Calculated properties

| Formula | Space group | Case | Theory | Remark | Hole mass (harmonic mean over directions) [m_e] |
|---|---|---|---|---|---|
| Mg<sub>4</sub>Cd<sub>3</sub>S<sub>4</sub>Se<sub>3</sub> | R3m | +2.4% (11-20) biaxial strain | DFT (PBEsol) | doubtful: the differences between the cells may be largely numerical noise or rounding | 0.424 |
| CdZn3S4 | Cm | at 12 GPa | PBE+D3(BJ) | - | 0.456 |